Computed values

We ran GGA-PBEsol on fergusonite lutetium orthoniobate in C2/c (cell parameters taken from DyNbO4) and found that its bulk modulus is 137 GPa.